Compound  System  Method  Remark  Result
otherwise H-passivated Si(110) surface  reaction GeCl2(g) → GeCl2* (addition to dangling bonds; the Ge atom bridges the two sites) at two bonded surface atoms (bare Si and bare Si), surface supercell of 1.25 nm²  transition-state theory on r2SCAN+rVV10  this method missed its lab check on barriers; a barrierless path may exist; a lower path may exist  log10[k(400 °C)/s⁻¹], starting from the adsorbed state 11.5; log10[k(600 °C)/s⁻¹], starting from the adsorbed state 11.7; log10[k(800 °C)/s⁻¹], starting from the adsorbed state 11.9; log10[k(1000 °C)/s⁻¹], starting from the adsorbed state 12.0
H-covered Si(001)-2×1, with one Ge atom just under the site  reaction SiCl2(g) + H* → SiHCl2* (insertion in a surface bond) at a surface Si atom, 2.36 nm² cell  transition-state theory on ωB97M-V//r2SCAN+rVV10  not checked against measurements  log10[k(800 °C)/s⁻¹], starting from the adsorbed state 8.4; log10[k(1000 °C)/s⁻¹], starting from the adsorbed state 9.0
silanol-terminated SiO2(101) in the α-cristobalite structure, α_OH = 4.9 OH/nm² (single silanols only)  reaction O-MoCl4* + HCOOH → O-MoCl3(O2CH)* + HCl (co-reactant's ligand exchange; following O-H* + MoCl5 → O-MoCl4* + HCl; the grafted Mo is bonded to one O of the surface), surface supercell of 1.63 nm²  transition-state theory on HSE06-D3(BJ)//r2SCAN+rVV10 with a CCSD(T) cluster correction  r2SCAN+rVV10 missed its lab check on barriers; a lower path may exist  log10[k(300 °C)/s⁻¹], starting from the adsorbed state 6.5; log10[k(400 °C)/s⁻¹], starting from the adsorbed state 7.6